Simulation summary

| Crystal | System | Theory | Remark | Thermodynamic threshold (T = 0 K) [eV] |
|---|---|---|---|---|
| e⁻ + NbCl$_{5}$(OC4H8) → [NbCl$_{4}$(OC4H8)]⁺ + Cl⁻ + e⁻ in the gas phase | thf: tetrahydrofuran | B2GP-PLYP-D3(BJ)//ωB97X-D3(BJ) | not checked against measurements | 6.46 |